Computed values

[r2SCAN+rVV10 + harmonic transition-state theory on rescaled rev-vdW-DF2 geometries and vibrations] outward migration of B at the tetragonal MoSi2(110) surface with mixed Mo/Si termination, boron at 1.9 atoms/nm², resurfacing from the most favorable site at most 2.15 Å deep to the most favorable surface site (remark: not checked against measurements; metastable, as a structure with a displaced host atom lies lower; the highest saddle may be that of a move along the surface; the saddle leads to a state with a displaced host atom): log10 of the rate constant in s⁻¹ (200 °C) = 11.1, log10 of the rate constant in s⁻¹ (300 °C) = 11.4, log10 of the rate constant in s⁻¹ (400 °C) = 11.7
[harmonic transition-state theory on optB88-vdW//rev-vdW-DF2] bond scission SiH2I2* → SiHI2* + H* on Ni/Si-terminated NiSi(111) bearing 1.9 coadsorbed dimethylaminopropoxide (dmap) per nm², 1.54 nm² cell, dmap: 1-dimethylamino-2-propoxide (remark: the same calculation in rev-vdW-DF2 missed its lab check on clean surfaces' barriers; the layer has a lower arrangement that the search missed): log10 of the forward rate constant in s⁻¹ (200 °C) = 12.2, log10 of the forward rate constant in s⁻¹ (300 °C) = 12.3, log10 of the forward rate constant in s⁻¹ (400 °C) = 12.4, log10 of the reaction probability per collision from the gas (300 °C, if the layer doesn't block it) = 0.0
[DFT-HSE06] C on Ga's site near the interface of Si3N4 on the polar faces of GaN, 3.7 Å into the GaN from interface 1, the Ga face, (0001), of GaN against Si3N4 (remark: one site in one model; shallow levels aren't counted): stable charge with the Fermi level at the VBM of GaN = 2 e, stable charge with the Fermi level at the CBM of GaN = 0.00 e
[r2SCAN+rVV10] bare Rh(111), band of the rock of CH3 bonded to Al and Rh (the lower in wavenumber of 2 such; one mode per cell) at the reacting site before the step Cl* + AlMe2* → AlMe2Cl (earlier: AlMe2Cl monomer dissociates at its bond to Cl), 1.0 nm² cell (remark: not checked against measurements): infrared intensity (per cell, field normal to the surface) = 0.9 km/mol
[r2SCAN molecular dynamics] (100) silicon substrate, originally bare with buckled dimers in a p(2×2) pattern, that has taken up 13.5 × 10¹⁴ Br atoms cm⁻², recoil ejection of SiBr3 from the surface, kick along the outward normal to the group SiBr3 as a whole, which has 1 Si-Si bond to the surface and whose Si lies 2.04 Å below the highest atom, 1.18 nm² cell at 0 K, one trajectory after a recoil of 2.562 eV, the departing fragment being the kicked atoms with any ligands that hung on them, less any that have broken away: magnetic moment within the departing fragment's atomic spheres (at 739.12 fs) = 0.11 μB
[DFT-HSE06] cubic yttria in Ia-3, point defect N_{O}, net magnetization 0 μB (q = +1), 1 μB (q = 0) (remark: one charge is never the lowest (negative U); the spin is unsure; a lower electronic state was found; the carrier changes its orbital on the way; one vibration describes it poorly; from an extrapolated curve; such barriers missed their lab check, and real ones can be far lower): classical capture barrier from the configuration-coordinate curves (electron capture at charge +1) = 0.01 eV
[PBEsol (partly with r2SCAN force constants) + T-matrix and Boltzmann transport] 4H-silicon carbide, point defect W_{C}, 4H phase, 1×10²⁰ cm⁻³ of off-center W_C(h) in the +2 charge state, akin to a vacancy-interstitial complex, without electron-phonon scattering (remark: the same calculation in r2SCAN missed its lab check on dopants that give free carriers; from a small supercell, whose images affect the defect strongly): mean phonon-defect scattering rate from the mass change alone (2 THz) = 5.2 ns⁻¹, mean phonon-defect scattering rate from the mass change alone (3 THz) = 73 ns⁻¹, mean phonon-defect scattering rate from the mass change alone (4 THz) = 770 ns⁻¹, mean phonon-defect scattering rate from the mass change alone (6 THz) = 110 ns⁻¹, mean phonon-defect scattering rate from the mass change alone (8 THz) = 61 ns⁻¹, mean phonon-defect scattering rate from the mass change alone (12 THz) = 88 ns⁻¹
[DFT-HSE06] N vacancy near the interface of pseudomorphic Al0.25Ga0.75N on GaN(0001), 3.5 Å into the Al0.25Ga0.75N from interface 1, the Ga face, (0001), of GaN against Al0.25Ga0.75N, total charge +1, reaction: the N vacancy + H2 → 2 H on its cations (remark: one path at one site in one model; the H2 is bound to the site; not checked against measurements): forward barrier = 0.18 eV, reverse barrier = 1.83 eV, reaction energy (final less initial state) = -1.65 eV